DFT results

formula  case  method  remark  Bader charge of the Y atom [e]  total ligand charge from Bader analysis [e]  distance the Y atom is displaced outwards [angstrom]  shortest bond length between the Y atom and the surface [angstrom]  N_b(Y–surface), remaining
bare bixbyite Y2O3(111)  top Y atom (originally bonded to 5 O) carrying 2 SCH3 (the surface has 2 H on its O atoms), 1.94 nm² cell  r2SCAN+rVV10  a state may be metastable  2.12  -1.46  0.03  2.13  3